First-principles data

SevenNet-l3i5 (machine-learned potential) predicts that Cr$_2$VZr$_2$N$_5$ in R3m has a G$_{VRH}$ of 72.05 GPa, a Hill-averaged Young's modulus of 198.5 GPa, an elastic stiffness constant C$_{11}$ of 378.1 GPa, an elastic stiffness constant C$_{12}$ of 259.6 GPa, an elastic stiffness constant C$_{13}$ of 217.2 GPa and an elastic stiffness constant C$_{33}$ of 316.2 GPa.
r2SCAN gives AlBP$_2$ in R3m (on the lattice of AlBAs2) a bulk elastic modulus of 62 GPa.
r2SCAN gives Cs2HI in P4/mbm (+1% biaxial strain in the (001) plane, other dimensions held) a m$_e$* of 0.67 m0.
r2SCAN gives TaHf$_2$Se$_3$Te$_3$ in P3m1 (remark: doubtful: it includes the strain energy of another functional's geometry) an E$_f$ of -1.0 eV per atom.
DD-r2SCANH predicts that BiLi$_5$O$_5$ in C2/m has a calculated direct band gap of 4.589 eV.
r2SCAN predicts that Ir$_4$Ti$_3$HfCa$_2$ in C222 has a volume of 20 Å³/atom.
PBEsol predicts that Nb3Al2Mo4 in P-3m1 (-3% uniaxial strain along [1-100]) has a volume of 16 Å³/atom.
r2SCAN gives NbTi$_2$Sb in Ama2 (-2.25% biaxial strain in the (001) plane) a mean density of states in a window of roughly ±0.2 eV centred on E$_F$ of 1.160 states/eV per atom, an energy difference ΔE with respect to the unstrained lattice of 10.51 meV per atom and an average in-plane stress (tensile positive) of -4.540 GPa.
PBEsol gives RuSc$_4$ in R$\bar{3}$m an E$_f$ of -0.2 eV per atom.
RPA@r2SCAN predicts that ScAuTe2 in R-3m has an E$_f$ of -0.6 eV per atom.
mTASK predicts that ScSb$_3$Se$_4$Te$_2$ in Cm (-3% uniaxial strain along [010]) (remark: doubtful) has a m$_e$* of 0.49 m0.
PBEsol gives Cu$_4$La$_3$Ge$_4$ in I$\bar{4}$3m a volume of 20 Å³/atom.
PBEsol gives LaCoO3 in Imma (at 6 GPa) a net spin moment of 0.2 μB/atom. Measurements on LaCoO3 (perovskite, pseudocubic) find a saturation moment per atom of 0.7 μB (10 K, per Co, at 25 kOe in plane; epitaxial film, tensile-strained on SrTiO3/Si(100), SQUID magnetometry).
MACE-MPA-0 (machine-learned potential) predicts that Au$_2$Ta$_2$C in R$\bar{3}$m (remark: without LO-TO splitting) has a highest phonon wavenumber at q = 0 (without LO–TO splitting) of 434 cm⁻¹.
LDA predicts that Sn$_3$Hf$_2$S$_2$Se$_8$ in P3m1 (+3% biaxial strain in the (0001) plane) has a calculated energy band gap of 0.6 eV.
MACE-MPA-0+D3(BJ) (machine-learned potential) predicts that SnSiO$_4$ in P321 has a volume of 19 Å³/atom.